Calculated properties

## Al1 Au3 Ba2 Ge4 (P-4m2)
r2SCAN results
mean interband ε″ (800–2500 nm): 26

## MoTeSe (P63mc)
r2SCAN+rVV10 results
compression modulus: 46 GPa

## Cr1 F6 Rb2 Sn1 (C2/m)
r2SCAN+U results
spacing between the uppermost valence band and the next one of like spin: 1.15 eV

## Ge2 Sr1 Zn1 (Cmcm)
r2SCAN results
interband contribution to ε2 at 0.5 eV: 39
interband contribution to ε2 at 0.75 eV: 39
interband contribution to ε2 at 1 eV: 26
interband contribution to ε2 at 1.25 eV: 17
interband contribution to ε2 at 1.5 eV: 12
interband contribution to ε2 at 2 eV: 11

## C24H30N4NiO2 (P-1)
r2SCAN+rVV10 results
energy spacing of the two uppermost valence bands: 0.14 eV

## LaFeSi2 (Cmcm)
r2SCAN results
average Bader charge of La: 1.45 e
average Bader charge of Fe: -0.09 e
average Bader charge of Si: -0.68 e

## RuO4 (C2/c)
r2SCAN+rVV10 results
average Bader charge of Ru: 2.44 e
average Bader charge of O: -0.61 e

## Mg1 Mo2 Si2 (P4/mbm)
r2SCAN results
lightness (L*): 76
a*: 1
colour coordinate b*: 4
CIELAB chroma C*: 4